Calculations on Sr$_{2}$YSbO$_{6}$ [R$\bar{3}$, no. 148] with DFT (PBEsol) yield a lowest Γ-point phonon frequency excluding acoustic modes (imaginary reported as negative) of 37.03 cm-1.
With WC, we obtain for Mo substituting for Al in B2 RhAl [Pm-3m] (1 in 16) an average DOS within approximately ±0.4 eV of the Fermi level of 0.496 states/eV per atom, a spin polarization near the Fermi level of 16.94 % and a largest atomic spin magnetic moment of 1.140 μ_B.